Within LC-ωPBE, a Ge dangling bond (backed by two Si and one Ge) near the interface of SiO2 on relaxed Si0.75Ge0.25(001) (1.4 Å into the Si0.75Ge0.25 from interface 1, total charge 0, reaction: Ge• + HF → Ge-F + H) (remark: one path at one site in one model; the released atom ends up bonded, not free; not checked against measurements) is found to have an energy change from the isolated neutral dangling bond and gaseous HF to the initial state of 0.02 eV, an energy at the top of the minimum-energy path relative to the unreacted neutral dangling bond and isolated HF of 1.97 eV and an energy change from the isolated neutral dangling bond and gaseous HF to the final state of 0.61 eV.